Computed values

According to r2SCAN+SOC, Rb2PdHg2Cl8 (C2/m, monoclinic) (under +0.75% shear between [010] and [001]) has an elastic strain energy of 0.022 meV atom⁻¹ and a τ_shear of 0.025 GPa.